Computed values

Task: estimate the binary-encounter-Bethe (BEB) theory on G0W0 levels//ωB97X-D3(BJ) result for gaseous HfOBr (name: bromooxohafnium) (remark: not checked against measurements).
Answer: electron collisional ionisation rate coefficient in a Maxwellian plasma with kT_e = 2 eV 6.1e-16 m³/s, electron collisional ionisation rate coefficient in a Maxwellian plasma with kT_e = 3 eV 4e-15 m³/s, electron collisional ionisation rate coefficient in a Maxwellian plasma with kT_e = 5 eV 2.1e-14 m³/s and electron collisional ionisation rate coefficient in a Maxwellian plasma with kT_e = 10 eV 9.2e-14 m³/s

Q: What does binary-encounter-Bethe (BEB) theory on G0W0 levels//ωB97X-D3(BJ) give for gaseous Fe(PF3)2 (name: bis(trifluorophosphine)iron) (remark: not checked against measurements)?
A: The electron collisional ionisation rate coefficient in a Maxwellian plasma with kT_e = 2 eV is 5.8e-16 m³/s, the electron collisional ionisation rate coefficient in a Maxwellian plasma with kT_e = 3 eV is 3.3e-15 m³/s, the electron collisional ionisation rate coefficient in a Maxwellian plasma with kT_e = 5 eV is 1.8e-14 m³/s and the electron collisional ionisation rate coefficient in a Maxwellian plasma with kT_e = 10 eV is 9.5e-14 m³/s.

Task: estimate the binary-encounter-Bethe (BEB) theory on G0W0 levels//ωB97X-D3(BJ) result for gaseous PO(OH) (name: hydroxooxophosphorus) (remark: not checked against measurements).
Answer: electron collisional ionisation rate coefficient in a Maxwellian plasma with kT_e = 2 eV 7.2e-17 m³/s, electron collisional ionisation rate coefficient in a Maxwellian plasma with kT_e = 3 eV 7.7e-16 m³/s, electron collisional ionisation rate coefficient in a Maxwellian plasma with kT_e = 5 eV 6.1e-15 m³/s and electron collisional ionisation rate coefficient in a Maxwellian plasma with kT_e = 10 eV 3.7e-14 m³/s

Q: What does binary-encounter-Bethe (BEB) theory on G0W0 levels//ωB97X-D3(BJ) give for gaseous MoO2(OEt) (name: ethoxodioxomolybdenum) (remark: not checked against measurements)?
A: The electron collisional ionisation rate coefficient in a Maxwellian plasma with kT_e = 2 eV is 2.6e-16 m³/s, the electron collisional ionisation rate coefficient in a Maxwellian plasma with kT_e = 3 eV is 2.3e-15 m³/s, the electron collisional ionisation rate coefficient in a Maxwellian plasma with kT_e = 5 eV is 1.7e-14 m³/s and the electron collisional ionisation rate coefficient in a Maxwellian plasma with kT_e = 10 eV is 9.4e-14 m³/s.

Task: estimate the binary-encounter-Bethe (BEB) theory on G0W0 levels//ωB97X-D3(BJ) result for gaseous SbHMe2 (name: hydridodimethylantimony) (remark: not checked against measurements).
Answer: electron collisional ionisation rate coefficient in a Maxwellian plasma with kT_e = 2 eV 5.2e-16 m³/s, electron collisional ionisation rate coefficient in a Maxwellian plasma with kT_e = 3 eV 3.7e-15 m³/s, electron collisional ionisation rate coefficient in a Maxwellian plasma with kT_e = 5 eV 2.1e-14 m³/s and electron collisional ionisation rate coefficient in a Maxwellian plasma with kT_e = 10 eV 9.7e-14 m³/s

Task: estimate the binary-encounter-Bethe (BEB) theory on G0W0 levels//ωB97X-D3(BJ) result for gaseous AlCl2(OH) (name: dichloro(hydroxo)aluminium) (remark: not checked against measurements).
Answer: electron collisional ionisation rate coefficient in a Maxwellian plasma with kT_e = 2 eV 1.4e-16 m³/s, electron collisional ionisation rate coefficient in a Maxwellian plasma with kT_e = 3 eV 1.6e-15 m³/s, electron collisional ionisation rate coefficient in a Maxwellian plasma with kT_e = 5 eV 1.2e-14 m³/s and electron collisional ionisation rate coefficient in a Maxwellian plasma with kT_e = 10 eV 7.2e-14 m³/s

Task: estimate the binary-encounter-Bethe (BEB) theory on G0W0 levels//ωB97X-D3(BJ) result for gaseous Sn(GeH3)Cl3 (name: trichloro(germyl)tin) (remark: not checked against measurements).
Answer: electron collisional ionisation rate coefficient in a Maxwellian plasma with kT_e = 2 eV 3.7e-16 m³/s, electron collisional ionisation rate coefficient in a Maxwellian plasma with kT_e = 3 eV 3.6e-15 m³/s, electron collisional ionisation rate coefficient in a Maxwellian plasma with kT_e = 5 eV 2.6e-14 m³/s and electron collisional ionisation rate coefficient in a Maxwellian plasma with kT_e = 10 eV 1.4e-13 m³/s

Q: What does binary-encounter-Bethe (BEB) theory on Hartree-Fock orbitals with an ωB97M-V threshold give for gaseous TeH(NHtBu) (name: (tert-butylamido)hydridotellurium) (remark: not checked against measurements)?
A: The electron collisional ionisation rate coefficient in a Maxwellian plasma with kT_e = 2 eV is 7.8e-16 m³/s, the electron collisional ionisation rate coefficient in a Maxwellian plasma with kT_e = 3 eV is 5e-15 m³/s, the electron collisional ionisation rate coefficient in a Maxwellian plasma with kT_e = 5 eV is 2.8e-14 m³/s and the electron collisional ionisation rate coefficient in a Maxwellian plasma with kT_e = 10 eV is 1.3e-13 m³/s.

Task: estimate the binary-encounter-Bethe (BEB) theory on G0W0 levels//ωB97X-D3(BJ) result for gaseous CuCp(NMe3) (name: (cyclopentadienyl)(trimethylamine)copper) (remark: not checked against measurements).
Answer: electron collisional ionisation rate coefficient in a Maxwellian plasma with kT_e = 2 eV 1.6e-15 m³/s, electron collisional ionisation rate coefficient in a Maxwellian plasma with kT_e = 3 eV 8.4e-15 m³/s, electron collisional ionisation rate coefficient in a Maxwellian plasma with kT_e = 5 eV 4.3e-14 m³/s and electron collisional ionisation rate coefficient in a Maxwellian plasma with kT_e = 10 eV 2e-13 m³/s

Q: What does binary-encounter-Bethe (BEB) theory on G0W0 levels//ωB97X-D3(BJ) give for gaseous TaCl4Br (name: bromotetrachlorotantalum) (remark: not checked against measurements)?
A: The electron collisional ionisation rate coefficient in a Maxwellian plasma with kT_e = 2 eV is 4.1e-16 m³/s, the electron collisional ionisation rate coefficient in a Maxwellian plasma with kT_e = 3 eV is 4.1e-15 m³/s, the electron collisional ionisation rate coefficient in a Maxwellian plasma with kT_e = 5 eV is 3e-14 m³/s and the electron collisional ionisation rate coefficient in a Maxwellian plasma with kT_e = 10 eV is 1.6e-13 m³/s.

Q: What does binary-encounter-Bethe (BEB) theory on G0W0 levels//ωB97X-D3(BJ) give for gaseous Mn2(CO)10 (name: dimanganese decacarbonyl) (remark: not checked against measurements)?
A: The electron collisional ionisation rate coefficient in a Maxwellian plasma with kT_e = 2 eV is 9.4e-16 m³/s, the electron collisional ionisation rate coefficient in a Maxwellian plasma with kT_e = 3 eV is 6.2e-15 m³/s, the electron collisional ionisation rate coefficient in a Maxwellian plasma with kT_e = 5 eV is 3.8e-14 m³/s and the electron collisional ionisation rate coefficient in a Maxwellian plasma with kT_e = 10 eV is 2.1e-13 m³/s.

Q: What does binary-encounter-Bethe (BEB) theory on G0W0 levels//ωB97X-D3(BJ) give for gaseous SiClBrI2 (name: bromochlorodiiodosilane) (remark: not checked against measurements)?
A: The electron collisional ionisation rate coefficient in a Maxwellian plasma with kT_e = 2 eV is 7.8e-16 m³/s, the electron collisional ionisation rate coefficient in a Maxwellian plasma with kT_e = 3 eV is 6.2e-15 m³/s, the electron collisional ionisation rate coefficient in a Maxwellian plasma with kT_e = 5 eV is 3.8e-14 m³/s and the electron collisional ionisation rate coefficient in a Maxwellian plasma with kT_e = 10 eV is 1.8e-13 m³/s.